Simulation summary

tetragonal NbAl₃ (niobium trialuminide) [I4/mmm], Si diffusing by the vacancy mechanism, Al-site substitutional–vacancy pair, vacancy also on the Al site by optB86b-vdW on r²SCAN geometries (remark: the same calculation in r2SCAN missed its lab check) => extrinsic diffusion activation energy (fixed vacancy concentration) 0.73 eV
non-crystalline Ga-Zn oxide of metal composition Ga:Zn = 2:1, O atom (bonded to 3 Ga at 1.82 to 1.99 Å), melt-quench model no. 3, without defects by HSE06 on r²SCAN geometries (remark: such values missed their lab check; a learned potential made the glass) => ¹⁷O NMR quadrupolar coupling parameter C_Q 5.72 MHz
monoclinic hafnia [P2₁/c], complex formed by a C-on-O substitution and a Sn-on-Hf substitution, O site surrounded by 4 Hf atoms averaging 2.20 Å away, m_tot(q = -1) = 1 μB, m_tot(q = -2) = 0 μB by hybrid DFT (HSE06) (remark: one charge is never the lowest (negative U)) => configuration coordinate displacement ΔQ for the -1/-2 transition 2.43 amu^½ Å, maximum atomic displacement between charge states -1 and -2 0.10 Å
O dangling bond backed by one Si near the amorphous SiO₂/monolayer MoS₂ interface, 1.1 Å into the amorphous SiO2 from interface 2, total charge 0, reaction: O-H + H′2 → O-H′ + HH′ by RPBE + transition-state theory with a kT/h prefactor (remark: one path at one site in one model; the same calculation in HSE06 missed its lab check) => log10(kf/s⁻¹) with zero-point energy correction at 125 °C -25.4, log10(kf/s⁻¹) with zero-point energy correction at 400 °C -9.5, log10(k_reverse [s⁻¹]) at 125 °C, incl. ZPE -24.7, log10(k_reverse [s⁻¹]) at 400 °C, incl. ZPE -9.1
tetragonal perovskite BTO, Cd-on-Ti substitution, Δμi = 0 for all elements, relative to the elemental phases by hybrid DFT (HSE06) (remark: the perfect host is probably unstable at 0 K; a hybrid suits this metal reservoir poorly; not checked against measurements) => defect formation energy with EF halfway between the VBM and CBM 7.53 eV, equilibrium charge state for a mid-gap Fermi level -2 e, formation energy (charge 0, Fermi level at VBM) 9.77 eV, formation energy (charge -2, Fermi level at VBM) 10.88 eV
additional O atom in a-Ru₈₀P₂₀, in one cell, at the highest saddle of the easiest endless path, with nearby atoms Ru 1.99, Ru 2.02, Ru 2.03, Ru 2.20, Ru 2.32 Å away by DFT (r2SCAN) (remark: a learned potential made the glass) => O Bader charge -0.97 e, approximate partial atomic volume of oxygen 8.2 Å3, max. displacement u_max of the host atoms (reached by Ru) 0.94 Å
lone Ir adatom on Ir(111) capped with one pseudomorphic Cu monolayer by transition-state theory on RPBE with r²SCAN+rVV10's prefactor (remark: not checked against measurements; it's partly embedded in the top layer; the added element's arrangement is assumed) => adatom hop rate per path along the easy diffusion direction at 25 °C 120000 s⁻¹, adatom hop rate per path along the easy diffusion direction at 100 °C 4.3e+06 s⁻¹, adatom hop rate per path along the easy diffusion direction at 250 °C 2.5e+08 s⁻¹, adatom hop rate per path along the easy diffusion direction at 400 °C 2.4e+09 s⁻¹
interstitial oxygen near the interface between amorphous Al₂O₃ and the underlying amorphous InGa₃Zn₂O₈, d = 6.9 Å from interface 2 into a-InGa₃Zn₂O₈, bonding: 2 O (q = +2), 1 Ga + 2 In (q = -2) by hybrid DFT (HSE06) (remark: one site in one model; includes a wider rearrangement of the stack; the defect moves or rebonds away from this site; its depth differs with its charge; this method missed its lab check; includes rebonding) => configuration coordinate displacement ΔQ for the 0/-2 transition 20.2 amu^½ Å
the reaction RuOF4* → RuF4* + O* on Ru(0001) precovered with 11.8 H per nm², 1.02 nm² cell by harmonic transition-state theory on RPBE//rev-vdW-DF2 (remark: may be too fast, as any rise to the separated fragments isn't counted) => log10(kf/s⁻¹) at 200 °C 11.1, log10(kf/s⁻¹) at 300 °C 11.5, log10(kf/s⁻¹) at 400 °C 11.8, log10 of the reactive sticking probability at 300 °C, assuming no blocking by the layer 0.0
SiO₂ on strained Si₀.₇₅Ge₀.₂₅(001) lattice-matched in plane to Si, O atom (bonded to 2 Si at 1.65 Å with an angle of 125°; 2.5 Å from the defect's centre; 1.4 Å into the Si0.75Ge0.25 from the interface) at interstitial H (charge 0; spin moment 1 μB; 0.6 Å into the amorphous SiO2 from the interface) in a stack by r²SCAN ΔSCF on HSE06 geometries (remark: atoms' shifts narrowly missed their lab check; one small model of the interface; the alloy is an ordered stand-in; the mean of any spin-split line; includes a wider rearrangement of the stack; includes this model's interface dipole) => O 1s chemical shift from the average binding energy in the bulk-like region of the amorphous SiO₂ in the absence of the defect -1.32 eV
zinc-blende cadmium telluride [F4̄3m], Ni-on-Cd substitution, net spin moment: 2 μB for charge 0, 1 μB for charge -1 by HISS (remark: such values missed their lab check) => relaxation energy in charge state 0, from the equilibrium geometry of charge state -1 0.17 eV, SHR in charge state 0, from the geometry of charge state -1 15, ħΩ (charge 0, 0/-1 configuration coordinate) 10 meV, relaxation energy in charge state -1, from the equilibrium geometry of charge state 0 0.17 eV, SHR in charge state -1, from the geometry of charge state 0 14, ħΩ (charge -1, 0/-1 configuration coordinate) 10 meV
α-germanium, Zn interstitial, at the measured lattice, charge +1, spin 1/2, about Td symmetry, nucleus: Ge with 4 Ge at 2.44 to 2.45 Å, 10.11 Å from the atom with the most spin, mean of 12 alike by r²SCAN on HSE06 geometries (remark: probably depends on the cell's size) => Voronoi atomic spin population ρ 0.005 electrons
non-crystalline In-Zn oxide of metal composition In:Zn = 1:2, Zn atom (bonded to 5 O; 3.71 Å from the defect) at interstitial H (charge -1; as a hydroxyl; nearest metals Zn at 2.3 Å, In at 2.4 Å, Zn at 2.5 Å, Zn at 2.6 Å and In at 3.1 Å) by DFT (r2SCAN) (remark: not checked against measurements; a learned potential made the glass; it may ionize in a larger cell; metals trap two of the electrons, and in HSE06 such forms are almost never as stable as charge +1; includes a lasting rearrangement of the glass; without the cell's charged background, about 0.2 eV higher per unit of positive charge; with the core hole its sign may differ) => Zn 1s binding energy shift in the initial-state approximation, relative to the Zn mean in the pristine film -0.16 eV, ΔEB(Zn 1s, initial state) with respect to the same site in the defect-free cell 0.01 eV
clean (100) surface of copper, N atom (in N2; bonded to N) of reacted N2O (split into N2 (on Cu) and O (on Cu)), adsorption density 0.99 nm⁻² by r²SCAN ΔSCF on r²SCAN+rVV10 geometries (remark: other products may be lower) => N 1s binding energy (referenced to the Fermi level, calibrated to one measured line) 399.66 eV
zinc on the hafnium site near the interface of a-HfO₂ on a-InGaZn₄O₇, site in the amorphous HfO₂ film, 1.0 Å off interface 2, CN = 7 (O) by hybrid DFT (HSE06) (remark: one site in one model; involves a charge at which the stack's own anions bond to each other; not converged with the cell's size; this method missed its lab check; includes rebonding) => configuration coordinate displacement ΔQ for the 0/-2 transition 21.1 amu^½ Å
In-Ga-Zn oxide (amorphous, 1:4:1 metal atomic ratio), In atom (bonded to 6 O at 2.11 to 2.26 Å), melt-quench model no. 5, without defects by DFT (r2SCAN) (remark: such values missed their lab check, which had only other elements; a learned potential made the glass) => C_Q (e²qQ/h) of ¹¹⁵In -141 MHz, asymmetry parameter η of the electric field gradient tensor 0.30